Crystal & System & Theory & Remark & ZPE contribution to the adsorption energy of the unreacted adsorbed state [eV] \\
\hline
bare a-Al$_{2}$O$_{3}$ & ligand transfer O* + COCl2 → O-COCl* + Cl*, which hands Cl to a top Al atom (originally bonded to 3 O), simulation cell with a 1.11 nm² cross-section parallel to the surface & r2SCAN+rVV10 & one patch of a glass that a learned potential made & 0.05 \\